crystal; space group; method; result
K2TiTe2S; C2/c, no. 15; r²SCAN+rVV10; cell volume per atom 33.0 A^3/atom
MnIn2Ti2S6; C2/m, no. 12; r²SCAN; "μ_0M_s 0.25 T; P(E_F) -16 %"
Mo2Pd8Cu; C2/m, no. 12; r²SCAN; "shortest Mo–Mo bond length 2.65 Å; distance between the nearest molybdenum and palladium atoms 2.69 Å; distance between the nearest palladium and copper atoms 2.72 Å; shortest Pd–Pd bond length 2.72 Å"
C12H14AgN3O3S; Pc, no. 7; r²SCAN+rVV10; "electric field gradient V_zz at Ag -15.5 ×10²¹ V/m²; silver electric field gradient (EFG) asymmetry parameter 0.31; electric field gradient V_zz at S -0.79 ×10²¹ V/m²; sulfur electric field gradient (EFG) asymmetry parameter 0.27; S NQCC (absolute value) 1.32 MHz; frequency of the uppermost S NQR line 0.668 MHz"